## Rh (fcc) sigma-9 (221)[11̄0] symmetric tilt boundary containing O, one solute atom per 0.87 nm²
PBEsol results
remark: the same calculation in r2SCAN missed its lab check
segregation energy from interstitial solution in bulk rhodium to the energetically most favourable site (negative if bound): -1.23 eV